Computed values

We ran r2SCAN on neutral v_{Pt} in NiPtTi2Si2 (Pmn2_1) (supercell of 24 atoms) and found that its mean outward shift of the defect site's first shell of neighbours is -0.062 Å and its largest shift of a host atom is 0.218 Å.
When neutral v_{In} in NaCl-type indium phosphide (supercell of 32 atoms) is calculated with PBEsol, the mean outward shift of the defect site's first shell of neighbours is 0.140 Å and the largest shift of a host atom is 0.140 Å.
When a neutral Pb-on-Si antisite in PbSiGe2 (Pmn21) (32-atom cell) is calculated with r2SCAN, the mean outward shift of the defect site's first shell of neighbours is 0.238 Å and the largest shift of a host atom is 0.258 Å.
We ran r2SCAN on neutral v_{Ge} in PdPt3GeSi3 (Pm) (supercell of 32 atoms) and found that its mean outward shift of the defect site's first shell of neighbours is -0.038 Å and its largest shift of a host atom is 0.139 Å.
When a neutral P vacancy (site 3 of 3) in InGa2P3 (P21) (24-atom cell) is calculated with r2SCAN, the mean outward shift of the defect site's first shell of neighbours is -0.096 Å and the largest shift of a host atom is 0.489 Å.
We ran PBEsol on neutral Hf_{Zr} in ordered Hf0.5Zr0.5O2 (P2_1) (supercell of 24 atoms) and found that its mean outward shift of the defect site's first shell of neighbours is -0.015 Å and its largest shift of a host atom is 0.021 Å.
When neutral Sc_{In} in ordered Sc0.5In0.5N (R-3m) (supercell of 28 atoms) is calculated with r2SCAN, the mean outward shift of the defect site's first shell of neighbours is -0.046 Å and the largest shift of a host atom is 0.053 Å.
When a neutral O vacancy in rutile SnO2 (P42/mnm) (24-atom cell) is calculated with PBE, the mean outward shift of the defect site's first shell of neighbours is -0.043 Å and the largest shift of a host atom is 0.076 Å.